When chlorine substituting for tellurium in NiTeSe (space group P3m1, no. 156) (substitution level 1/9) is calculated with LDA, the density of states N(E) averaged over approximately E<sub>F</sub> ± 0.4 eV is 0.503 states/eV per atom.
We ran r²SCAN on Cu3Sn4O12 (space group Im-3) and found that its density of states N(E) averaged over approximately E<sub>F</sub> ± 0.4 eV is 0.228 states/eV per atom, its degree of spin polarisation around E<sub>F</sub> is 88.90 % and its maximum spin magnetic moment on a single atom is 0.227 μB.